Calculated properties

amorphous indium gallium zinc oxide with an atomic ratio of In:Ga:Zn = 2:3:1, In atom (bonded to 5 O and 1 H; to 6 O without the defect; 2.16 Å from the defect) at interstitial H (charge -1; as H on metal; nearest metals Ga at 1.7 Å, In at 2.2 Å, Ga at 2.8 Å, Zn at 2.9 Å and In at 3.0 Å)
functional: LAK on r2SCAN geometries
remark: such values missed their lab check, which had only other elements; a learned potential made the glass; usually not the lowest form at this charge; includes a lasting rearrangement of the glass
QCC C_Q for In-115: 105 MHz

the reaction Rh(EtCp)(cod)* → Rh(cyclo[C(CHCH3)CHCHCHCH])(cod)* + H* on Rh(211), cod: 1,5-cyclooctadiene
functional: optB88-vdW//rev-vdW-DF2
remark: the same calculation in rev-vdW-DF2 missed its lab check; an adsorbate's ring lies on the surface, and has nearly left its metal
transition-state energy relative to the adsorbed reactant: 0.58 eV

an extra Ir atom in amorphous SrTiO3, charge +1, mean over cells
functional: DFT-r2SCAN
remark: a learned potential made the glass
Bader charge on the iridium (Ir) atom at the migration transition state: 0.40 e
total magnetic moment at the transition state of migration: 0.0 Bohr magnetons
nearest-neighbour distance of Ir at the migration saddle point: 1.94 angstrom
transition-state strain energy of the glass matrix for migration: 2.76 eV

amorphous indium gallium zinc oxide with an atomic ratio of In:Ga:Zn = 2:1:2, 11 O atoms (those within 4 Å of the defect) at an O vacancy (charge 0; the missing O was bonded to 1 In, 1 Ga and 1 Zn; nearest metals Ga at 1.7 Å, Zn at 1.8 Å, Zn at 2.6 Å, In at 2.9 Å and Ga at 3.7 Å)
functional: DFT-r2SCAN
remark: not checked against measurements; a learned potential made the glass
mean O 1s binding energy shift in the initial-state approximation, relative to the same atoms without the defect: -0.11 eV

4H-carborundum, Pd$_{Si}$, 4H polytype, charge 0, spin 1, on the hexagonal site of Si, about Cs symmetry, nucleus: C with 4 Si at 1.88 to 1.89 Å, 4.75 Å from the atom with the most spin, mean of 6 alike
functional: DD-PBE0 on HSE06 geometries
remark: the ground state is unsure
A$_{iso}$(¹³C): 5.38 MHz
anisotropic ¹³C HFC A$_{aniso}$ (A∥ = A$_{iso}$ + 2A_aniso): 1.02 MHz
integrated spin magnetization in the atom's Voronoi volume: 0.018 electrons

sinoite (disilicon dinitride oxide), Al$_{Si}$–V$_{N}$ complex, most favourable atomic arrangement for each defect charge
functional: DFT-HSE06
remark: not checked against measurements
formation energy relative to the unstrained crystal at -1.5% hydrostatic volume strain, defect charge 0: -10 meV
formation energy relative to the unstrained crystal at +1.5% hydrostatic volume strain, defect charge 0: -3 meV
change in defect formation energy at -2% biaxial strain in the (001) plane for charge state 0: 24 meV
change in defect formation energy at +2% biaxial strain in the (001) plane for charge state 0: -159 meV
formation energy relative to the unstrained crystal at -1% strain under [100] uniaxial stress, defect charge 0: 24 meV
formation energy relative to the unstrained crystal at +1% strain under [100] uniaxial stress, defect charge 0: -33 meV

deprotonation of [Ti(C$_2$O$_4$)$_2$(H$_2$O)$_3$] in water to give [Ti(C$_2$O$_4$)$_2$(OH)(H$_2$O)]⁻, H$_2$O and H⁺, ligand, in any protonation state: oxalate
functional: DLPNO-CCSD(T)/CBS//B3LYP-D4 plus ωB97M-V/SMD solvation with no outer waters and a literature proton hydration energy
remark: the same calculation in ωB97M-V/SMD missed its lab check; the method's mean absolute error on like measurements is 4.4 log units
negative base-10 logarithm of the acid dissociation constant at 25 °C: -8.2

InF3(01-12), reaction In* + 3 F* + H2O(g) → In vacancy + InF2(OH)(g) + HF(g) at a top In atom (originally bonded to 6 F), 1.17 nm² cell
functional: HSE06-D3(BJ)//r2SCAN+rVV10
remark: r2SCAN+rVV10 missed its lab check on which materials etch
ΔE$_{rxn}$ per atom removed (overall reaction): 5.08 eV

β-Si3N4(0001) with 6.0 NH2 and 6.0 NH per nm², band of the Hf-N stretch of NH2 bonded to Hf (mixed with the rock of NH2 bonded to Hf and Si; one mode per cell) at the reacting site after the step N-HfCl3* + NH3 → N-HfCl2(NH2)* + HCl (earlier: HfCl4 binds at N-H and loses Cl as HCl), 1.5 nm² cell
functional: r2SCAN+rVV10
remark: not checked against measurements; the product may have lower forms; less sure, as it couples to atoms that were held
absolute IR intensity A per cell (E-field perpendicular to the surface): 0.9 km/mol

O vacancy with added N near the SiO$_2$/GaN(1$\bar{1}$00) interface, 0.7 Å into the a-SiO$_2$ from interface 1
functional: DFT-HSE06
remark: one site in one model; the defect moves or rebonds away from this site
net spin magnetic moment in charge state +2: 1 Bohr magnetons
closest-neighbor bond length of the N atom, to O, charge state +2: 1.348 angstrom
IAO atomic charge of N for the defect in charge state +2: -0.26 e
peak single-atom spin from Hirshfeld population analysis, on N, in the +2 charge state: 0.61 Bohr magnetons

GaAs (F-43m) with Sb on 6.25% of the As sites (1.4×10²¹ cm⁻³), periodic array of neutral dopants, at the undoped r2SCAN lattice, no spin-orbit coupling
functional: TASK on r2SCAN geometries
remark: not checked against measurements
dopant scattering strength for electrons 0.41 eV from the band edge at scattering vector 1.11 Å⁻¹, as rms matrix element times cell volume: 46 eV Å³

bond-breaking step CH$_3$CH$_2$OH* → CH$_2$CH$_2$OH* + hydrogen adatom on iridium (111) with a preadsorbed CO density of 7.8 nm⁻², in-plane cell area 1.03 nm²
functional: RPBE//rev-vdW-DF2
remark: the barrier may be too high, as the path starts above the reactants' lowest state; the layer rearranges into a higher form than its reference, and a lower one may exist
E$_{TS}$ − E(gas-phase reactant): 2.37 eV
change in apparent activation energy relative to the clean surface, both measured from the gas phase: 1.44 eV

180° domain wall on (010) in polar orthorhombic (Pca21) HfO$_2$, reversed tetragonal pattern, in-register polar layers, locally Pbca, under +2% biaxial strain across the polar axis
functional: LDA on r2SCAN+rVV10 geometries
remark: not checked against measurements
domain wall energy: -4.2 mJ/m²

AlI3 adsorbed on Al-terminated γ-TiAl(110) precovered with 3.7 CH3CH(CH3)O per nm², 1.37 nm² cell
functional: RPBE//rev-vdW-DF2
remark: the same calculation in rev-vdW-DF2 missed its lab check on clean surfaces; the surface itself rearranges; the layer rearranges into a higher form than its reference, and a lower one may exist; it may split as it lands; the search may have missed a lower arrangement of the layer
adsorption energy E$_{ads}$ (negative = bound): 1.92 eV

ruthenium monosilicide in Pm$\bar{3}$m, Cd impurity, chemical-potential range limited by precipitation of the pure elements or by vacancies forming spontaneously, without other compounds as competing phases
functional: DFT-r2SCAN
remark: not checked against measurements; this route is in doubt
equilibrium E$_a$ for interstitial diffusion from the ground-state site, Ru-rich: 9.48 eV
equilibrium E$_a$ for interstitial diffusion from the ground-state site, Si-rich: 9.21 eV

gaseous TiClBr2, name: dibromochlorotitanium
functional: binary-encounter-Bethe (BEB) theory on G0W0 levels//ωB97X-D3(BJ)
remark: not checked against measurements
total ionisation cross section σ$_{ion}$ for 70 eV electrons: 15.1 Å²
total ionisation cross section σ$_{ion}$ for 100 eV electrons: 14.4 Å²
total ionisation cross section σ$_{ion}$ for 200 eV electrons: 11.0 Å²
total ionisation cross section σ$_{ion}$ for 500 eV electrons: 6.30 Å²
total ionisation cross section σ$_{ion}$ for 1000 eV electrons: 3.78 Å²

OH-terminated amorphous SiO$_2$ (4.1 OH/nm²), reaction O-H* + O-Sb(NMe2)2* → (O)2Sb(NMe2)* + HNMe2 (later ligand exchange; following O-H* + Sb(NMe2)3 → O-Sb(NMe2)2* + HNMe2; the grafted Sb is bonded to one O of the surface), A = 1.45 nm² per surface cell
functional: RPBE//r2SCAN+rVV10
remark: not checked against measurements; one patch of a glass that a learned potential made
ΔE$_{rxn}$ (separated products, best site found): -0.21 eV

one additional O atom incorporated in an amorphous Ta$_{39}$Al$_{14}$N$_{47}$ matrix, in one cell, at the highest saddle of the easiest endless path, with nearby atoms Ta 2.01, Ta 2.03, Ta 2.11, Ta 2.45 Å away
functional: DFT-r2SCAN
remark: a learned potential made the glass
net Bader charge of the oxygen atom: -1.33 e
rough estimate of the partial volume of oxygen: 7.5 Å³
greatest distance moved by a host atom (one of the tantalum atoms): 0.47 angstrom

Br/Ge(100)-(2×1) with Br-Ge-Ge-Br dimers, etch step (*Ge)2(*GeBr)GeBr + H2O(g) → (*Ge)2(*GeBr)Ge(OH) + HBr(g) (H2O replacing Br), simulation cell of 1.28 nm²
functional: HSE06-D3(BJ)//r2SCAN+rVV10 with a ωB97M-V cluster correction
remark: r2SCAN+rVV10 missed its lab check on barriers
E(TS) − E(adsorbed reactants): 1.29 eV
barrier height relative to the separated reactants: 0.83 eV
transition-state energy relative to the adsorbed products: 0.32 eV
effective barrier (largest energy rise from an earlier to a later state along the pathway, including desorption): 1.29 eV

silicon adatom on silicon-precovered molybdenum (321) (5.4 × 10¹⁴ preadsorbed atoms/cm²), in-plane cell area 1.11 nm²
functional: RPBE//rev-vdW-DF2
remark: the same calculation in rev-vdW-DF2 missed its lab check on clean surfaces
formation energy (reference species: SiH$_4$(g), H$_2$(g)): -0.45 eV
change in adsorption energy relative to the clean surface (positive = weaker binding): 1.06 eV

the aqueous equilibrium [Ce(HO2)(H2O)7]³⁺ ⇌ [Ce(O2)(H2O)7]²⁺ + H⁺, ligand, in any protonation state: peroxide
functional: r2SCAN-D4/SMD//B3LYP-D4 with 12 explicit outer waters
remark: the same calculation in ωB97M-V/SMD missed its lab check; the method's mean absolute error on like measurements is 2.6 log units
negative base-10 logarithm of the acid dissociation constant at 25 °C: -4.2

Ru(0001), with a quarter layer of O in hcp hollows (2×2), C atom (in C8H20N2Si; bonded to 2 H, N and C; C-N 1.50 Å, C-C 1.52 Å; one of 2 alike) of reacted SiH2(NEt2)2 (split into C8H20N2Si (on O and Ru) and 2 × H (on Ru)), coverage 0.57 per nm²
functional: r2SCAN on r2SCAN+rVV10 geometries
remark: other products may be lower
initial-state Bader charge of C (no core hole): 0.33 e
final-state partial charge on C from Bader analysis, including the charge of the core hole: -0.78 e
ΔN$_{Bader}$ of the adsorbate (core-hole state minus ground state, overestimates charge transfer): 0.43
full span of initial-state C 1s XPS shifts within the set of like atoms (highest − lowest): 0.45 eV

gas-phase dissociative ionization e⁻ + GaMe2(iBu) → GaMe2⁺ + iBu + 2 e⁻
functional: CCSD(T)//ωB97X-D3(BJ)
remark: not checked against measurements
minimum energy thermochemically required for the reaction at 0 K: 9.13 eV

V_O with NH added near the interface between amorphous SiO$_2$ and monolayer MoS$_2$, 1.8 Å into the a-SiO$_2$ from interface 1
functional: r2SCAN+rVV10
remark: one site in one model; includes a wider rearrangement of the stack; not checked against measurements
binding energy (positive if bound) relative to a free NH radical (Fermi level at the VBM of monolayer MoS2): 6.49 eV